formula & space group & system & theory & remark & ΔE_f [eV atom⁻¹] \\
\hline
GeSi4C & Imm2 & - & PET-OMat-S (machine-learned potential) & - & 0.28 \\
Ir2LaSi2 & P4/nmm & - & LDA & doubtful: it includes the strain energy of another functional's geometry & -1.02 \\
ordered GeS0.75Se1.25 & C2 & - & PET-OMat-S (machine-learned potential) & - & -0.28 \\
ordered Sn0.25Ge0.25Si0.5O2 & P1 & - & PBE+D3(BJ) & - & -2.01 \\
BiSbTe3 & R-3m & sheet, 1 layer & SevenNet-0+D3(BJ) (machine-learned potential) & - & -0.11 \\
ordered In0.5Ga0.5AlSeS2 & Pm & - & r2SCAN+D3(BJ) & doubtful: it includes the strain energy of another functional's geometry & -0.93 \\
CN2Ti3 & C2/m & - & SevenNet-l3i5 (machine-learned potential) & - & -1.51 \\
cadmium germanium nitride (CdGeN2) & P3m1 & - & PET-OMAD-S (machine-learned potential) & - & 0.20 \\